Simulation summary

At the r2SCAN + Boltzmann transport with a constant relaxation time level, OsZrGe [#189] (r2SCAN lattice parameters and atomic positions) (remark: this method missed its lab check on Hall coefficients for a constant mean free path; a component's sign depends on the scattering that is assumed; so anisotropic that a polycrystal's value can lie far from the mean) shows a weak-field ordinary Hall coefficient at 295 K with the magnetic field along the a axis of 0.627 ×10⁻¹⁰ m³/C, a weak-field ordinary Hall constant at 295 K for a c-axis field (positive if hole-like) of -16.3 ×10⁻¹⁰ m³/C and a direction-averaged initial slope dρ_H/dB of the ordinary Hall resistivity at 295 K (negative if electron-like) of -5.03 ×10⁻¹⁰ m³/C. According to HSE06 + Boltzmann transport with a constant relaxation time, PbAu₅K₃ [#74] (structure optimized with r2SCAN, axes chosen so that b > c > a) (remark: the same calculation in r2SCAN missed its lab check on Hall coefficients for a constant mean free path; a component's sign depends on the scattering that is assumed; so anisotropic that a polycrystal's value can lie far from the mean) has a weak-field ordinary Hall coefficient at 295 K with the magnetic field along the a axis of -52.2 ×10⁻¹⁰ m³/C, an ordinary Hall coefficient R0 at 295 K in a weak field parallel to b (negative for electron-like carriers) of 4.54 ×10⁻¹⁰ m³/C, a weak-field ordinary Hall constant at 295 K for a c-axis field (positive if hole-like) of -17.6 ×10⁻¹⁰ m³/C and a direction-averaged initial slope dρ_H/dB of the ordinary Hall resistivity at 295 K (negative if electron-like) of -21.8 ×10⁻¹⁰ m³/C. At the PBEsol + Boltzmann transport with a constant mean free path level, Ga₃Pt₂ [#164] (r2SCAN lattice parameters and atomic positions) (remark: the same calculation in r2SCAN missed its lab check) shows a weak-field ordinary Hall coefficient at 295 K with the magnetic field along the a axis of 8.32 ×10⁻¹⁰ m³/C, a weak-field ordinary Hall constant at 295 K for a c-axis field (positive if hole-like) of 4.06 ×10⁻¹⁰ m³/C and a direction-averaged initial slope dρ_H/dB of the ordinary Hall resistivity at 295 K (negative if electron-like) of 6.90 ×10⁻¹⁰ m³/C. According to HSE06 + Boltzmann transport with a constant relaxation time, B2 ReTi (r2SCAN lattice parameters and atomic positions) (remark: the same calculation in r2SCAN missed its lab check on Hall coefficients for a constant mean free path) has a normal Hall coefficient at 295 K (low field, negative for n-type conduction) of 1.33 ×10⁻¹⁰ m³/C. At the PBEsol + Boltzmann transport with a constant mean free path level, NaGe₆As₆ [#12] (r2SCAN-optimized geometry with lattice parameters b < c < a) (remark: the same calculation in r2SCAN missed its lab check; a component's sign depends on the scattering that is assumed; so anisotropic that a polycrystal's value can lie far from the mean) shows a direction-averaged initial slope dρ_H/dB of the ordinary Hall resistivity at 295 K (negative if electron-like) of -10.2 ×10⁻¹⁰ m³/C. According to HSE06 + Boltzmann transport with a constant mean free path, BaAu2 [P6/mmm] (r2SCAN structure) (remark: the same calculation in r2SCAN missed its lab check) has a weak-field ordinary Hall coefficient at 295 K with the magnetic field along the a axis of -8.47 ×10⁻¹⁰ m³/C, a weak-field ordinary Hall constant at 295 K for a c-axis field (positive if hole-like) of -4.52 ×10⁻¹⁰ m³/C and a direction-averaged initial slope dρ_H/dB of the ordinary Hall resistivity at 295 K (negative if electron-like) of -7.16 ×10⁻¹⁰ m³/C. According to r2SCAN + Boltzmann transport with a constant mean free path, rhodium monosilicide (RhSi) [#62] (r²SCAN geometry, b < a < c setting) (remark: this method missed its lab check; the mean Hall coefficient's sign depends on the scattering that is assumed; the bands' parts of the mean Hall coefficient nearly cancel, so unequal scattering could change even its sign; so anisotropic that a polycrystal's value can lie far from the mean) has a weak-field ordinary Hall coefficient at 295 K with the magnetic field along the a axis of 1.57 ×10⁻¹⁰ m³/C, an ordinary Hall coefficient R0 at 295 K in a weak field parallel to b (negative for electron-like carriers) of 0.339 ×10⁻¹⁰ m³/C, a weak-field ordinary Hall constant at 295 K for a c-axis field (positive if hole-like) of -4.28 ×10⁻¹⁰ m³/C and a direction-averaged initial slope dρ_H/dB of the ordinary Hall resistivity at 295 K (negative if electron-like) of -0.793 ×10⁻¹⁰ m³/C. At the r2SCAN + Boltzmann transport with a constant mean free path level, Sr₂GeN₂ [#64] (r2SCAN-optimized geometry with lattice parameters a < b < c) (remark: this method missed its lab check; its Fermi surface is small, so slight doping could change this greatly; the mean Hall coefficient's sign depends on the scattering that is assumed; the bands' parts of the mean Hall coefficient nearly cancel, so unequal scattering could change even its sign; so anisotropic that a polycrystal's value can lie far from the mean) shows a weak-field ordinary Hall coefficient at 295 K with the magnetic field along the a axis of 223 ×10⁻¹⁰ m³/C, an ordinary Hall coefficient R0 at 295 K in a weak field parallel to b (negative for electron-like carriers) of -23.1 ×10⁻¹⁰ m³/C, a weak-field ordinary Hall constant at 295 K for a c-axis field (positive if hole-like) of -282 ×10⁻¹⁰ m³/C and a direction-averaged initial slope dρ_H/dB of the ordinary Hall resistivity at 295 K (negative if electron-like) of -27.4 ×10⁻¹⁰ m³/C. At the LAK + Boltzmann transport with a constant relaxation time level, ZnPdSc [#63] (structure optimized with r2SCAN, axes chosen so that b > c > a) (remark: the same calculation in r2SCAN missed its lab check on Hall coefficients for a constant mean free path; the mean Hall coefficient's sign depends on the scattering that is assumed) shows a weak-field ordinary Hall coefficient at 295 K with the magnetic field along the a axis of -0.300 ×10⁻¹⁰ m³/C, an ordinary Hall coefficient R0 at 295 K in a weak field parallel to b (negative for electron-like carriers) of -0.367 ×10⁻¹⁰ m³/C, a weak-field ordinary Hall constant at 295 K for a c-axis field (positive if hole-like) of -0.660 ×10⁻¹⁰ m³/C and a direction-averaged initial slope dρ_H/dB of the ordinary Hall resistivity at 295 K (negative if electron-like) of -0.442 ×10⁻¹⁰ m³/C. At the r2SCAN + spin-orbit coupling + Boltzmann transport with a constant mean free path level, TaSiAs [P4/nmm] (r2SCAN structure) (remark: the same calculation in r2SCAN missed its lab check; the mean Hall coefficient's sign depends on the scattering that is assumed) shows a weak-field ordinary Hall coefficient at 295 K with the magnetic field along the a axis of -4.55 ×10⁻¹⁰ m³/C, a weak-field ordinary Hall constant at 295 K for a c-axis field (positive if hole-like) of 14.8 ×10⁻¹⁰ m³/C and a direction-averaged initial slope dρ_H/dB of the ordinary Hall resistivity at 295 K (negative if electron-like) of 1.89 ×10⁻¹⁰ m³/C. At the r2SCAN + spin-orbit coupling + Boltzmann transport with a constant relaxation time level, C49 HfSi2 [Cmcm] (r2SCAN structure, axes c < a < b) (remark: the same calculation in r2SCAN missed its lab check on Hall coefficients for a constant mean free path; so anisotropic that a polycrystal's value can lie far from the mean) shows a weak-field ordinary Hall coefficient at 295 K with the magnetic field along the a axis of -17.3 ×10⁻¹⁰ m³/C, an ordinary Hall coefficient R0 at 295 K in a weak field parallel to b (negative for electron-like carriers) of -2.10 ×10⁻¹⁰ m³/C, a weak-field ordinary Hall constant at 295 K for a c-axis field (positive if hole-like) of -18.9 ×10⁻¹⁰ m³/C and a direction-averaged initial slope dρ_H/dB of the ordinary Hall resistivity at 295 K (negative if electron-like) of -12.8 ×10⁻¹⁰ m³/C. According to PBEsol + Boltzmann transport with a constant relaxation time, Mo₂As₃ [#12] (r2SCAN-optimized geometry with lattice parameters b < c < a) (remark: the same calculation in r2SCAN missed its lab check on Hall coefficients for a constant mean free path; a component's sign depends on the scattering that is assumed; so anisotropic that a polycrystal's value can lie far from the mean) has a direction-averaged initial slope dρ_H/dB of the ordinary Hall resistivity at 295 K (negative if electron-like) of 3.58 ×10⁻¹⁰ m³/C. At the r2SCAN + Boltzmann transport with electron-phonon scattering level, Na [P63/mmc] (remark: this method missed its lab check on Hall coefficients for a constant mean free path) shows a weak-field ordinary Hall coefficient at 295 K with the magnetic field along the a axis of -2.35 ×10⁻¹⁰ m³/C, a weak-field ordinary Hall constant at 295 K for a c-axis field (positive if hole-like) of -2.35 ×10⁻¹⁰ m³/C, a direction-averaged initial slope dρ_H/dB of the ordinary Hall resistivity at 295 K (negative if electron-like) of -2.35 ×10⁻¹⁰ m³/C and a phonon-limited μH at 295 K (from directional averages) of 85 cm²/Vs. At the HSE06 + Boltzmann transport with a constant relaxation time level, Zr₃O [#155] (r2SCAN lattice parameters and atomic positions) (remark: the same calculation in r2SCAN missed its lab check on Hall coefficients for a constant mean free path; so anisotropic that a polycrystal's value can lie far from the mean) shows a weak-field ordinary Hall coefficient at 295 K with the magnetic field along the a axis of -12.1 ×10⁻¹⁰ m³/C, a weak-field ordinary Hall constant at 295 K for a c-axis field (positive if hole-like) of -2.02 ×10⁻¹⁰ m³/C and a direction-averaged initial slope dρ_H/dB of the ordinary Hall resistivity at 295 K (negative if electron-like) of -8.72 ×10⁻¹⁰ m³/C. According to LAK + Boltzmann transport with a constant relaxation time, TlLi₂ [#63] (structure optimized with r2SCAN, axes chosen so that b > c > a) (remark: the same calculation in r2SCAN missed its lab check on Hall coefficients for a constant mean free path) has a weak-field ordinary Hall coefficient at 295 K with the magnetic field along the a axis of 1.56 ×10⁻¹⁰ m³/C, an ordinary Hall coefficient R0 at 295 K in a weak field parallel to b (negative for electron-like carriers) of 0.934 ×10⁻¹⁰ m³/C, a weak-field ordinary Hall constant at 295 K for a c-axis field (positive if hole-like) of 1.01 ×10⁻¹⁰ m³/C and a direction-averaged initial slope dρ_H/dB of the ordinary Hall resistivity at 295 K (negative if electron-like) of 1.17 ×10⁻¹⁰ m³/C. At the HSE06 + Boltzmann transport with a constant relaxation time level, SnSrP [#129] (r2SCAN lattice parameters and atomic positions) (remark: the same calculation in r2SCAN missed its lab check on Hall coefficients for a constant mean free path; without dispersion, so weakly bound layers or chains may lie too far apart; so anisotropic that a polycrystal's value can lie far from the mean) shows a weak-field ordinary Hall coefficient at 295 K with the magnetic field along the a axis of -6.18 ×10⁻¹⁰ m³/C, a weak-field ordinary Hall constant at 295 K for a c-axis field (positive if hole-like) of -2.78 ×10⁻¹⁰ m³/C and a direction-averaged initial slope dρ_H/dB of the ordinary Hall resistivity at 295 K (negative if electron-like) of -5.05 ×10⁻¹⁰ m³/C. According to r2SCAN + Boltzmann transport with a constant mean free path, Nb₄SrO₆ [#123] (r2SCAN lattice parameters and atomic positions) (remark: this method missed its lab check; the mean Hall coefficient's sign depends on the scattering that is assumed; so anisotropic that a polycrystal's value can lie far from the mean; numerically unsure, as it hardly conducts in one direction) has a weak-field ordinary Hall coefficient at 295 K with the magnetic field along the a axis of 8.57 ×10⁻¹⁰ m³/C, a weak-field ordinary Hall constant at 295 K for a c-axis field (positive if hole-like) of -2.88 ×10⁻¹⁰ m³/C and a direction-averaged initial slope dρ_H/dB of the ordinary Hall resistivity at 295 K (negative if electron-like) of 4.75 ×10⁻¹⁰ m³/C. According to r2SCAN + Boltzmann transport with a constant relaxation time, YRh5 [P6/mmm] (r2SCAN structure) (remark: this method missed its lab check on Hall coefficients for a constant mean free path) has a weak-field ordinary Hall coefficient at 295 K with the magnetic field along the a axis of 0.790 ×10⁻¹⁰ m³/C, a weak-field ordinary Hall constant at 295 K for a c-axis field (positive if hole-like) of 0.709 ×10⁻¹⁰ m³/C and a direction-averaged initial slope dρ_H/dB of the ordinary Hall resistivity at 295 K (negative if electron-like) of 0.763 ×10⁻¹⁰ m³/C. At the HSE06 + Boltzmann transport with a constant relaxation time level, CaPdSn [Pnma] (r2SCAN structure, axes b < a < c) (remark: the same calculation in r2SCAN missed its lab check on Hall coefficients for a constant mean free path) shows a weak-field ordinary Hall coefficient at 295 K with the magnetic field along the a axis of 2.66 ×10⁻¹⁰ m³/C, an ordinary Hall coefficient R0 at 295 K in a weak field parallel to b (negative for electron-like carriers) of -2.39 ×10⁻¹⁰ m³/C, a weak-field ordinary Hall constant at 295 K for a c-axis field (positive if hole-like) of -2.40 ×10⁻¹⁰ m³/C and a direction-averaged initial slope dρ_H/dB of the ordinary Hall resistivity at 295 K (negative if electron-like) of -0.712 ×10⁻¹⁰ m³/C. At the r2SCAN + spin-orbit coupling + Boltzmann transport with a constant relaxation time level, rhombohedral Ni3Se2 [R32] (r2SCAN structure) (remark: the same calculation in r2SCAN missed its lab check on Hall coefficients for a constant mean free path) shows a weak-field ordinary Hall coefficient at 295 K with the magnetic field along the a axis of -1.81 ×10⁻¹⁰ m³/C, a weak-field ordinary Hall constant at 295 K for a c-axis field (positive if hole-like) of -1.28 ×10⁻¹⁰ m³/C and a direction-averaged initial slope dρ_H/dB of the ordinary Hall resistivity at 295 K (negative if electron-like) of -1.63 ×10⁻¹⁰ m³/C. According to r2SCAN + spin-orbit coupling + Boltzmann transport with a constant relaxation time, Pb2P3O10 [Cm] (r2SCAN structure, axes c < a < b) (remark: the same calculation in r2SCAN missed its lab check on Hall coefficients for a constant mean free path; a component's sign depends on the scattering that is assumed; so anisotropic that a polycrystal's value can lie far from the mean) has a direction-averaged initial slope dρ_H/dB of the ordinary Hall resistivity at 295 K (negative if electron-like) of 3.80 ×10⁻¹⁰ m³/C. According to PBEsol + Boltzmann transport with a constant relaxation time, Nb [Im-3m] (r2SCAN structure) (remark: the same calculation in r2SCAN missed its lab check on Hall coefficients for a constant mean free path) has a normal Hall coefficient at 295 K (low field, negative for n-type conduction) of 0.775 ×10⁻¹⁰ m³/C. At the r2SCAN + spin-orbit coupling + Boltzmann transport with a constant relaxation time level, Ga₅Pd [#140] (r2SCAN lattice parameters and atomic positions) (remark: the same calculation in r2SCAN missed its lab check on Hall coefficients for a constant mean free path; so anisotropic that a polycrystal's value can lie far from the mean) shows a weak-field ordinary Hall coefficient at 295 K with the magnetic field along the a axis of 4.66 ×10⁻¹⁰ m³/C, a weak-field ordinary Hall constant at 295 K for a c-axis field (positive if hole-like) of 5.37 ×10⁻¹⁰ m³/C and a direction-averaged initial slope dρ_H/dB of the ordinary Hall resistivity at 295 K (negative if electron-like) of 4.89 ×10⁻¹⁰ m³/C. According to PBEsol + Boltzmann transport with a constant mean free path, LuNiPb [P-62m] (r2SCAN structure) (remark: the same calculation in r2SCAN missed its lab check; so anisotropic that a polycrystal's value can lie far from the mean) has a weak-field ordinary Hall coefficient at 295 K with the magnetic field along the a axis of 0.937 ×10⁻¹⁰ m³/C, a weak-field ordinary Hall constant at 295 K for a c-axis field (positive if hole-like) of 27.1 ×10⁻¹⁰ m³/C and a direction-averaged initial slope dρ_H/dB of the ordinary Hall resistivity at 295 K (negative if electron-like) of 9.64 ×10⁻¹⁰ m³/C. At the HSE06 + Boltzmann transport with a constant mean free path level, mitrofanovite Pt₃Te₄ [#166] (r2SCAN lattice parameters and atomic positions) (remark: the same calculation in r2SCAN missed its lab check; without dispersion, so weakly bound layers or chains may lie too far apart; so anisotropic that a polycrystal's value can lie far from the mean) shows a weak-field ordinary Hall coefficient at 295 K with the magnetic field along the a axis of 4.07 ×10⁻¹⁰ m³/C, a weak-field ordinary Hall constant at 295 K for a c-axis field (positive if hole-like) of 4.72 ×10⁻¹⁰ m³/C and a direction-averaged initial slope dρ_H/dB of the ordinary Hall resistivity at 295 K (negative if electron-like) of 4.29 ×10⁻¹⁰ m³/C. According to r2SCAN + spin-orbit coupling + Boltzmann transport with a constant mean free path, Sn₂Hg₂Sr [#12] (r2SCAN-optimized geometry with lattice parameters b < c < a) (remark: the same calculation in r2SCAN missed its lab check; a component's sign depends on the scattering that is assumed) has a direction-averaged initial slope dρ_H/dB of the ordinary Hall resistivity at 295 K (negative if electron-like) of -4.35 ×10⁻¹⁰ m³/C. At the HSE06 + Boltzmann transport with a constant relaxation time level, Al3Ir [P63/mmc] (r2SCAN structure) (remark: the same calculation in r2SCAN missed its lab check on Hall coefficients for a constant mean free path; a component's sign depends on the scattering that is assumed) shows a weak-field ordinary Hall coefficient at 295 K with the magnetic field along the a axis of 10.6 ×10⁻¹⁰ m³/C, a weak-field ordinary Hall constant at 295 K for a c-axis field (positive if hole-like) of 22.7 ×10⁻¹⁰ m³/C and a direction-averaged initial slope dρ_H/dB of the ordinary Hall resistivity at 295 K (negative if electron-like) of 14.6 ×10⁻¹⁰ m³/C. At the LAK + Boltzmann transport with a constant relaxation time level, calcium disilicide (CaSi₂) [#141] (r2SCAN lattice parameters and atomic positions) (remark: the same calculation in r2SCAN missed its lab check on Hall coefficients for a constant mean free path) shows a weak-field ordinary Hall coefficient at 295 K with the magnetic field along the a axis of 2.73 ×10⁻¹⁰ m³/C, a weak-field ordinary Hall constant at 295 K for a c-axis field (positive if hole-like) of 1.90 ×10⁻¹⁰ m³/C and a direction-averaged initial slope dρ_H/dB of the ordinary Hall resistivity at 295 K (negative if electron-like) of 2.45 ×10⁻¹⁰ m³/C. According to HSE06 + Boltzmann transport with a constant relaxation time, Rh₃La [#194] (r2SCAN lattice parameters and atomic positions) (remark: the same calculation in r2SCAN missed its lab check on Hall coefficients for a constant mean free path) has a weak-field ordinary Hall coefficient at 295 K with the magnetic field along the a axis of -1.96 ×10⁻¹⁰ m³/C, a weak-field ordinary Hall constant at 295 K for a c-axis field (positive if hole-like) of 1.82 ×10⁻¹⁰ m³/C and a direction-averaged initial slope dρ_H/dB of the ordinary Hall resistivity at 295 K (negative if electron-like) of -0.701 ×10⁻¹⁰ m³/C. At the r2SCAN + spin-orbit coupling + Boltzmann transport with a constant mean free path level, Re₃B [#63] (structure optimized with r2SCAN, axes chosen so that b > c > a) (remark: the same calculation in r2SCAN missed its lab check; so anisotropic that a polycrystal's value can lie far from the mean) shows a weak-field ordinary Hall coefficient at 295 K with the magnetic field along the a axis of -1.16 ×10⁻¹⁰ m³/C, an ordinary Hall coefficient R0 at 295 K in a weak field parallel to b (negative for electron-like carriers) of -0.071 ×10⁻¹⁰ m³/C, a weak-field ordinary Hall constant at 295 K for a c-axis field (positive if hole-like) of -1.35 ×10⁻¹⁰ m³/C and a direction-averaged initial slope dρ_H/dB of the ordinary Hall resistivity at 295 K (negative if electron-like) of -0.860 ×10⁻¹⁰ m³/C. At the r2SCAN + spin-orbit coupling + Boltzmann transport with a constant mean free path level, Ir₂LaSi₂ [#139] (r2SCAN lattice parameters and atomic positions) (remark: the same calculation in r2SCAN missed its lab check; so anisotropic that a polycrystal's value can lie far from the mean) shows a weak-field ordinary Hall coefficient at 295 K with the magnetic field along the a axis of 4.34 ×10⁻¹⁰ m³/C, a weak-field ordinary Hall constant at 295 K for a c-axis field (positive if hole-like) of 0.325 ×10⁻¹⁰ m³/C and a direction-averaged initial slope dρ_H/dB of the ordinary Hall resistivity at 295 K (negative if electron-like) of 3.00 ×10⁻¹⁰ m³/C. At the r2SCAN + spin-orbit coupling + Boltzmann transport with a constant relaxation time level, Cd₂Ba [#74] (r2SCAN-optimized geometry with lattice parameters a < b < c) (remark: the same calculation in r2SCAN missed its lab check on Hall coefficients for a constant mean free path; the mean Hall coefficient's sign depends on the scattering that is assumed) shows a weak-field ordinary Hall coefficient at 295 K with the magnetic field along the a axis of 0.607 ×10⁻¹⁰ m³/C, an ordinary Hall coefficient R0 at 295 K in a weak field parallel to b (negative for electron-like carriers) of 15.8 ×10⁻¹⁰ m³/C, a weak-field ordinary Hall constant at 295 K for a c-axis field (positive if hole-like) of 4.61 ×10⁻¹⁰ m³/C and a direction-averaged initial slope dρ_H/dB of the ordinary Hall resistivity at 295 K (negative if electron-like) of 7.00 ×10⁻¹⁰ m³/C.